Mg4AuGa3 [P4/mmm] / r2SCAN meta-GGA / elastic constant (C11) 105 GPa / elastic constant (C12) 24.7 GPa / elastic constant (C13) 58.1 GPa / elastic constant (C33) 67.6 GPa / elastic constant (C44) 34.7 GPa / elastic constant (C66) 9.6 GPa
Ba6Pd2PtAg [No. 146] / r2SCAN meta-GGA / field gradient Vzz (Ag) -2.31 ×10²¹ V/m² / field gradient's asymmetry (Ag) 0.00
RbZn2NpCl8 [No. 148] / r²SCAN+U / magnetic moment 0.33 μB/atom
LiBa2CoH6 [P-3m1] / r2SCAN meta-GGA / electron density of states mass 2.1 m_e / effective density of conduction states at 300 K 7.7e+19 per cm³ / distance to the next conduction band of its spin 0.12 eV / hole mass 0.40 m_e / hole density of states mass 0.91 m_e / effective density of valence states at 300 K 2.2e+19 per cm³